crystal  symmetry  experimental value  theory  result
SrPb3S4  Pm-3m  -  r2SCAN+rVV10  crystal density 6.57 g/cm³; cohesive energy 4.08 eV/atom
Sr2MnSn2O8  C2/m  -  r2SCAN+U  crystal density 5.44 g/cm³; ΔE vs. competing phases 26 meV atom⁻¹
PbLaCuS3  Pnma  PbLaCuS3 (orthorhombic): density 6.341 g/cm³ (calculated from lattice parameters, X-ray diffraction)  r2SCAN+rVV10  crystal density 6.37 g/cm³; ΔE vs. competing phases 12 meV atom⁻¹; cohesive energy 4.81 eV/atom
CsCl-type LiPd  Pm-3m  -  DFT (r2SCAN)  crystal density 7.26 g/cm³; cohesive energy 3.23 eV/atom; electronic DOS g(EF) 0.285 per eV per atom